Simulation summary

gaseous VOCl2⁺, singlet, cation of: dichlorooxovanadium | ωB97X-D3(BJ) | stockholder (Hirshfeld) charge on V 0.86 e | stockholder (Hirshfeld) charge on O -0.10 e | Hirshfeld charge per Cl atom 0.12 e
OH-terminated amorphous SiO₂ (4.1 OH nm⁻²), inhibitor layer of butyltrihydroxysilane (bound by Si(nBu)(OH)3 + H* → SiC4H11O2* + H2O), 1.45 nm² cell, 0.7 molecules per nm² | r2SCAN+rVV10 (remark: one patch of a glass that a learned potential made; the slab has a lower form) | average length of the Si–O bonds anchoring the molecules to the surface 1.62 angstrom | mean Bader charge summed over the atoms of a molecule's largest adsorbed fragment 0.88 e | μ_cell(inhibited) − μ_cell(uninhibited), positive for the positive end outward 0.47 e Å
monoclinic HfO2 (space group P21/c), interstitial H, charge +1, C1 symmetry, local vibrational mode: the highest of 2, mainly a stretch of O-H | r2SCAN meta-GGA | change in harmonic wavenumber upon deuteration at the defect's H site -951.1 1/cm | H/D wavenumber ratio in the harmonic approximation on deuteration of the defect 1.375 | harmonic isotopic shift on replacing ¹⁶O with ¹⁸O at a site 0.98 Å from the defect's H -10.9 1/cm
an O vacancy near the interface of Al2O3 on GaN(0001), 1.1 Å into the amorphous Al2O3 from interface 2, the N face, (000-1), of GaN against Al2O3, at a site bonded to 3 Al, Fermi level at the VBM of GaN, against O2 molecules | HSE06 hybrid DFT (remark: one site in one model; the defect moves or rebonds away from this site; not converged with the cell's size; not checked against measurements) | formation energy (q = -2) 13.74 eV